First-principles data

We ran r2SCAN+rVV10 on amorphous In95Ga5 oxide (remark: a learned potential made the glass; this method failed its lab check; its conductivities tend to be low) and found that its harmonic (Allen-Feldman) thermal conductivity at 100 K is 0.440 W m⁻¹ K⁻¹, its harmonic (Allen-Feldman) thermal conductivity at 150 K is 0.574 W m⁻¹ K⁻¹, its harmonic (Allen-Feldman) thermal conductivity at 200 K is 0.665 W m⁻¹ K⁻¹, its harmonic (Allen-Feldman) thermal conductivity at 250 K is 0.728 W m⁻¹ K⁻¹, its harmonic (Allen-Feldman) thermal conductivity at 400 K is 0.821 W m⁻¹ K⁻¹ and its harmonic (Allen-Feldman) thermal conductivity at 500 K is 0.848 W m⁻¹ K⁻¹.
We ran r2SCAN+rVV10 on non-crystalline Al₀.₇₅Si₀.₂₅OxNy (N/(N+O) = 0.5) (remark: a learned potential made the glass; this method failed its lab check; its conductivities tend to be low) and found that its harmonic (Allen-Feldman) thermal conductivity at 600 K is 1.81 W m⁻¹ K⁻¹.